Simulation summary

| crystal | symmetry | method | net magnetic moment [μB/atom] |
|---|---|---|---|
| hexagonal Y₅Ge₃C | No. 193 | DFT (r2SCAN) | 0.0 |
| trigonal PbNb₆Te₈ | No. 147 | r2SCAN+rVV10 | 0.0 |
| tetragonal Rb₂₄SrCd₇I₄₀ | No. 119 | HSEsol | 0.0 |
| orthorhombic LiMgInO₃ | No. 44 | r2SCAN+rVV10 | 0.0 |
| cubic trimagnesium dinitride | - | r2SCAN+rVV10 | 0.0 |
| orthorhombic LiRh₂Zn₃ | No. 65 | DFT (r2SCAN) | 0.0 |
| orthorhombic MgAl₂GeN₄ | No. 31 | r2SCAN+rVV10 | 0.0 |
| monoclinic Tl₄Si₅O₁₂ | No. 15 | PBE0 | 0.0 |